First-principles data

Crystal  Symmetry  Case  Method  Remark  Radial distance R of the 4 nearest Ge atoms from Au [Å]
zinc-blende GeSi  F-43m  Au on Si's site, ordered model, charge -1  HSE06  rough, as its electronic state depends on the k-points  2.45